DFT results

compound; case; functional; remark; root-mean-square deviation of the formation energy from its site average, charge -1 [eV]
fluorine interstitial (F_i) in amorphous In-Ga oxide with In:Ga = 3:1; E_F at the CBM, referenced to ½F2; HISS; "a learned potential made the glass; not checked against measurements"; 0.29